Computed values

At the DFT (LDA) level, ZnCd3TeSe3 (R3m) shows a B_0 of 57 GPa.
At the DFT (LDA) level, CoCu (P4/mmm) shows a B_0 of 221 GPa.
At the rigid-ion Morse (force field) level, MgZnSn2O6 (R3) shows a B_0 of 158 GPa.
At the DFT-PBEsol level, Zr2VN3 (P-3m1) (remark: doubtful) shows a B_0 of 278 GPa.
As measured, AlP (F-43m) has a bulk modulus of 95 GPa. At the CHGNet 0.3.0 (machine-learned potential) level, zinc-blende AlP (F-43m) shows a B_0 of 94 GPa.
At the SevenNet-l3i5 (machine-learned potential) level, Sr2Li2AlSn (P63mc) shows a B_0 of 25 GPa.
At the EAM (force field) level, PdAuPb4 (I422) (remark: doubtful: it relaxed to a cell whose proportions differ from the given one's by over 8%) shows a B_0 of 57 GPa.
At the MACE-MPA-0 (machine-learned potential) level, V3RuCo2Si3 (Imm2) shows a B_0 of 137 GPa.
At the MACE-MPA-0 (machine-learned potential) level, In2Al8P5Sb2As3 (Cm) shows a B_0 of 74 GPa.
According to PBE+D3(BJ), NbMoSe4 (Pmma) has a B_0 of 56 GPa.
At the DFT-PBEsol level, YScAlN3 (P2/m) shows a B_0 of 203 GPa.
According to DFT-PBEsol, Tl3AsSeS2 (Cm) has a B_0 of 25 GPa.
According to DFT-PBEsol, WMoSi4 (C2/m) has a B_0 of 226 GPa.
According to PET-OMat-S+D3(BJ) (machine-learned potential), ordered Si0.5Ge2.5N4 (I-4) has a B_0 of 200 GPa.
At the GFN1-xTB (tight binding) level, In6N5P (P3m1) shows a B_0 of 71 GPa.
At the PET-OMat-S (machine-learned potential) level, Al2NP (P3m1) shows a B_0 of 113 GPa.
At the DFT-PBEsol level, Ge13Si (R3m) shows a B_0 of 69 GPa.
According to MACE-MPA-0 (machine-learned potential), ordered Si2.5Ge0.5C2 (Imm2) has a B_0 of 178 GPa.
At the DFT-PBEsol level, SnSi5C6 (Cm) shows a B_0 of 204 GPa.
At the PET-OMAD-S (machine-learned potential) level, Ti2NbN3 (I4/mmm) shows a B_0 of 259 GPa.
At the optB88-vdW level, RbZnCl3 (P63/mmc) shows a B_0 of 24 GPa.
At the DFT-PBEsol level, Nb3CN2 (I4/mmm) shows a B_0 of 322 GPa.
At the DFT-PBEsol level, TiSiO4 (C2) shows a B_0 of 13 GPa.
As measured, CsBr (Pm-3m) has a bulk modulus of 15.9 GPa (single crystal, 293 K, from single-crystal elastic constants). At the PBE+D3(BJ) level, B2 CsBr shows a B_0 of 15 GPa.
At the DFT-PBE level, ordered Ta0.75Nb0.25P (C2) shows a B_0 of 201 GPa.
At the MACE-MPA-0 (machine-learned potential) level, Co4HfZrSi2Ge2 (Amm2) shows a B_0 of 172 GPa.
According to MACE-MPA-0 (machine-learned potential), RuIr3Si8 (Cmmm) has a B_0 of 183 GPa.
At the DFT-r2SCAN level, ScInO3 (R3c) shows a B_0 of 182 GPa.
At the EAM (force field) level, Fe2PtNi (Pmmm) shows a B_0 of 167 GPa.
At the PET-OMat-S+D3(BJ) (machine-learned potential) level, K2Na2H4SeS3 (Cm) shows a B_0 of 18 GPa.
According to PET-OMAD-S+D3(BJ) (machine-learned potential), Zn3GaAlN4 (Cc) has a B_0 of 101 GPa.
At the GFN1-xTB (tight binding) level, SnGeSi8C10 (Pm) shows a B_0 of 197 GPa.